First-principles data

Compound & Case & Theory & Remark & Electron affinity [eV] \\
\hline
GeBi$_{2}$Te$_{4}$ & 2D form, -0.5% biaxial strain in its plane & HSE06 & doubtful & 3.98 \\
Ga3Te2Se & sheet & RPBE & doubtful & 3.66 \\
Ga$_{3}$Se$_{2}$S & 2D form, +1.5% biaxial strain in its plane & AM05 & - & 4.09 \\
Ge4SSeTe2 & two-dimensional structure, both in-plane lattice constants changed by +1% & PBE & doubtful & 3.90 \\
Ga$_{3}$P$_{2}$N & 2D form & LDA & - & 3.93 \\
Sc2Se2Te & sheet & rSCAN & doubtful & 4.96 \\
GaSBr & 2D form & r2SCAN & - & 4.83 \\
ordered W$_{0.5}$Mo$_{0.5}$Se$_{2}$ & 2D form & PBEsol & - & 3.70 \\
PtSnS$_{2}$Se$_{2}$ & 2D form, -1.2% biaxial strain in its plane & HSEsol & doubtful & 4.86 \\
Bi$_{5}$SbTe$_{9}$ & 2D form, +1% biaxial strain in its plane & HSEsol & - & 4.55 \\
ordered In$_{0.5}$Ga$_{0.5}$Se & 2D form, on the lattice of InGaS2 & PBEsol & doubtful & 3.90 \\
Sb$_{2}$Te$_{3}$ & 2D form, +0.8% uniaxial strain along a shortest lattice vector & HSE06@PBE & - & 4.21 \\
CoCl2 & sheet, +2.4% biaxial strain in its plane & HSE06 & - & 4.08 \\
Bi$_{2}$O$_{2}$ClBr & 2D form & PBEsol & - & 4.72 \\
Sn$_{3}$SSe$_{5}$ & 2D form & HSE06 & doubtful & 5.19 \\
P & 2D form & r2SCAN & - & 4.24 \\
ordered Mo$_{0.25}$W$_{0.75}$Se$_{2}$ & 2D form & LAK & - & 3.79 \\
BiSb$_{3}$Se$_{2}$Te$_{4}$ & 2D form & LDA & - & 4.80 \\
W$_{3}$SSe$_{5}$ & 2D form & PBEsol & doubtful & 3.40 \\
GeSn$_{2}$S$_{3}$Se$_{3}$ & 2D form & LDA & doubtful & 5.68 \\
MoCl$_{3}$ & 2D form, +2.4% biaxial strain in its plane & PBE & doubtful & 4.99 \\
NbReS3Se & sheet & r2SCAN & doubtful & 4.73 \\
Zr$_{2}$S$_{2}$SeTe & 2D form, +6% biaxial strain in its plane & BLYP & doubtful & 4.63 \\
GeSb2Te4 & sheet, +1% biaxial strain in its plane & r2SCAN & doubtful & 4.31 \\